We ran a collision-limit estimate on ωB97M(2)//PBE0-D3(BJ) on the gas-phase reaction BF2(OH) → BF2 + OH (remark: not checked against measurements) and found that its log10 k_∞ (s⁻¹), upper bound, 200 °C is -51.1, its log10 k_∞ (s⁻¹), upper bound, 300 °C is -39.0 and its log10 k_∞ (s⁻¹), upper bound, 400 °C is -30.5.

When the gas-phase reaction VCl3(NHtBu) → VCl3 + NHtBu is calculated with a collision-limit estimate on CCSD(T)//PBE0-D3(BJ) (remark: not checked against measurements; the program warned about an electronic state), the log10 k_∞ (s⁻¹), upper bound, 200 °C is -16.1, the log10 k_∞ (s⁻¹), upper bound, 300 °C is -9.8 and the log10 k_∞ (s⁻¹), upper bound, 400 °C is -5.4.